NiFe in R-3m, (10-10) surface, 4.3 Å film by DFT (LDA) => electron work function 4.72 eV
TiSe, slab model of the (001) surface, roughly 9 Å in thickness, outermost Se sites occupied by S by DFT (LDA) (remark: doubtful) => electron work function 4.20 eV
CuO(101) in P4_2/mmc, thickness t = 7.6 Å by vdW-DF-cx => electron work function 5.50 eV; vs measured: CuO (tenorite, C2/c): work function 5.3 eV
ScSbSe2Te in R3m, nanosheet, 2 ML by DFT-r2SCAN (remark: doubtful) => electron work function 5.88 eV
HfNbO4(001) in P2_1/c, thickness t = 5.3 Å by DFT-PBE => electron work function 4.27 eV
CoNiCu in P3m1, (11-20) surface, 3.7 Å film by DFT-PBEsol => electron work function 4.54 eV
O3-NaCoO2(11-20), thickness t = 7.2 Å by DFT-PBE => electron work function 3.15 eV
PtPdSi(010) in C2/m, thickness t = 5.9 Å by DFT-PBE => electron work function 4.88 eV
hcp Ru(0001) in P6_3/mmc, thickness t = 6.4 Å by DFT-PBE => electron work function 4.99 eV; vs measured: work function 5.52 eV (single crystal, (0001) face, photoemission)
D019 WCo3(0001) in P6_3/mmc, thickness t = 6.1 Å by DFT-PBE => electron work function 5.06 eV
WMo3N2(100) in Imm2, thickness t = 8.4 Å by DFT-PBEsol => electron work function 4.11 eV
MoTiC2(11-20) in P-6m2, thickness t = 3.6 Å by DFT-PBEsol => electron work function 4.08 eV
L12 MgAg3(111), thickness t = 4.7 Å by DFT (LDA) (remark: doubtful) => electron work function 4.50 eV
TaSSe in P6_3mc, nanosheet, 2 ML by DFT (LDA) (remark: doubtful) => electron work function 5.96 eV
Re2N(10-10) in P6_3/mmc, thickness t = 4.9 Å by DFT-PBE => electron work function 5.08 eV
C54 TiSi2(100) in Fddd, thickness t = 3.6 Å by DFT (LDA) => electron work function 4.11 eV; vs measured: TiSi2 (Fddd): work function 3.95 eV
Ta2AsP(100) in Imm2, thickness t = 6.7 Å by DFT-PBEsol => electron work function 4.82 eV
TiO2, slab model of the (110) surface, roughly 10 Å in thickness, outermost O sites occupied by Se by DFT-PBE => electron work function 5.49 eV
Fe2Mn(001) in I4/mmm, thickness t = 21.1 Å by DFT-PBEsol (remark: doubtful) => electron work function 4.79 eV
FePdSi2(001) in P2_1, thickness t = 14.0 Å by DFT (LDA) (remark: doubtful) => electron work function 4.82 eV
Hf2GeSi3(100) in C2, thickness t = 6.6 Å by DFT-PBE => electron work function 4.05 eV
Ti2GeSi3(100) in C2, thickness t = 6.3 Å by RPBE => electron work function 3.90 eV
NbWO4 in Cmmm, (100) surface, 3.5 Å film by DFT-r2SCAN => electron work function 6.13 eV
TaWMo(100) in Fmm2, thickness t = 6.3 Å by DFT-PBE => electron work function 3.33 eV
YInN2(110) in P4/mmm, thickness t = 4.8 Å by DFT-r2SCAN => electron work function 3.67 eV
MnP-type PtSi(100), thickness t = 8.4 Å by DFT-PBEsol => electron work function 5.01 eV; vs measured: PtSi (Pnma): work function 4.97 eV
AuCuSn2(10-10) in P-3m1, thickness t = 14.9 Å by rev-vdW-DF2 => electron work function 4.38 eV
FePd(10-10) in R-3m, thickness t = 5.4 Å by DFT-PBEsol => electron work function 4.59 eV
PtNiSi(100) in I-4m2, thickness t = 7.8 Å by DFT-PBE => electron work function 4.98 eV
LaTe, slab model of the (001) surface, roughly 10 Å in thickness, outermost La sites occupied by Y by DFT-PBEsol => electron work function 2.96 eV
Li3InGa(11-20) in R3m, thickness t = 6.8 Å by DFT-PBE => electron work function 3.53 eV
V2CN(110) in P4/mmm, thickness t = 4.1 Å by DFT (LDA) => electron work function 4.21 eV